compound	system	method	remark	enthalpy at 298 K relative to the separated reactants [kJ/mol]
the reactant complex of the gas-phase ligand exchange NbH2Cl3 + BH3 → NbH3Cl2 + BH2Cl	singlet	ωB97M-V//ωB97X-D3(BJ)	not checked against measurements	-155.0
the reactant complex of the gas-phase ligand exchange RuCl2(CO)3 + SiH3N(CH3)2 → Ru(N(CH3)2)Cl(CO)3 + SiH3Cl	singlet	ωB97M-V//ωB97X-D3(BJ)	not checked against measurements	-143.5
prereaction complex for gas-phase formation of Ta(CH₃CH₂O)Br₄ and HBr from TaBr₅ and CH₃CH₂OH by protonolysis	singlet	PBE0-D3(BJ)//ωB97X-D3(BJ)	not checked against measurements	-83.0
the reactant complex of the gas-phase ligand exchange TiH3Br + SiH4 → TiH4 + SiH3Br	singlet	r2SCAN-D4//ωB97X-D3(BJ)	not checked against measurements	-43.6
the product complex of the gas-phase ligand exchange TiBr4 + In(CH3)3 → Ti(CH3)Br3 + In(CH3)2Br	singlet	PW6B95-D3(BJ)//ωB97X-D3(BJ)	not checked against measurements	-75.2
encounter complex for gas-phase conversion of RhCl₃ and GeH₄ into RhHCl₂ and GeH₃Cl by ligand exchange	singlet	ωB97M-V//ωB97X-D3(BJ)	not checked against measurements; a ground state's spin is unsure	-54.8
product complex of the gas-phase ligand exchange Ru(acac)2(CO)2 + AlCl3 → Ru(acac)Cl(CO)2 + Al(acac)Cl2	singlet; acac: acetylacetonate	ωB97M-V//ωB97X-D3(BJ)	not checked against measurements	-205.4
the reactant complex of the gas-phase abstraction SiH(N(CH3)2)3 + Br → Si(N(CH3)2)3 + HBr	doublet	PBE0-D3(BJ)//ωB97X-D3(BJ)	not checked against measurements	-66.3
product-side complex on the gas-phase ligand-exchange pathway from InF₃ + SnCl₄ to InClF₂ + SnCl₃F	singlet	ωB97M-V//ωB97X-D3(BJ)	not checked against measurements	-146.3
reactant complex of the gas-phase oxidative addition CuCp + H2O → CuHCp(OH)	singlet	ωB97M-V//ωB97X-D3(BJ)	not checked against measurements	-77.2
reactant complex of the gas-phase reaction HfCp2Cl2 + cyclo[OSiH2OSiH2OSiH2] → Hf(OSiH2OSiH2OSiH2(cyclo[CHCHCHCHCH]))CpCl2	singlet; second reactant: a molecular model of a siloxane ring of three Si; surface modeled: silica	r2SCAN-D4//ωB97X-D3(BJ)	not checked against measurements	-21.5
reactant complex of the gas-phase oxygen transfer MoCp(CO)(NO) + N2O → MoOCp(CO)(NO) + N2	singlet	PBE0-D3(BJ)//ωB97X-D3(BJ) (ωB97X-V for some structures)	not checked against measurements	-111.6
intermediate of the gas-phase ligand exchange Hf(N(CH3)2)4 + SiH2Cl2 → Hf(N(CH3)2)3Cl + SiH2ClN(CH3)2	singlet, with both the old and the new bonds	PW6B95-D3(BJ)//ωB97X-D3(BJ)	not checked against measurements	-59.9
the reactant complex of the gas-phase oxidative addition MoI4 + CH3OH → MoH(CH3O)I4	triplet	r2SCAN-D4//ωB97X-D3(BJ)	not checked against measurements	-49.4
reactant complex of the gas-phase protolysis MoO2(acac)2 + H2O2 → MoO2(acac)(OOH) + Hacac	singlet; Hacac: acetylacetone (enol), acac: acetylacetonate	PW6B95-D3(BJ)//ωB97X-D3(BJ)	not checked against measurements	-39.5
intermediate in the gas-phase ligand-exchange reaction ZrF₄ + BCl₃ → ZrClF₃ + BCl₂F	singlet, with both the old and the new bonds	ωB97M-V//ωB97X-D3(BJ)	not checked against measurements	-50.5